With r²SCAN, we obtain for Ga4Co2Y3 in C2/m an E_form of -0.56 eV per atom.
With r²SCAN, we obtain for Fe2Sc3Si3 in Cmcm a Vzz(Fe) of 3.26 ×10²¹ V/m² and a (Vxx − Vyy)/Vzz at the Fe site of 0.07.
Calculations on Al2ZnAu4Ag in R-3m with r²SCAN yield an imaginary part of the interband dielectric function at 0.5 eV of 22, an imaginary part of the interband dielectric function at 0.75 eV of 21, an imaginary part of the interband dielectric function at 1 eV of 16, an imaginary part of the interband dielectric function at 1.25 eV of 13, an imaginary part of the interband dielectric function at 1.5 eV of 17 and an imaginary part of the interband dielectric function at 2 eV of 19.
Calculations on VCaSb2O8 in Cmmm with r2SCAN+U yield an average electron effective mass of 0.62 m₀.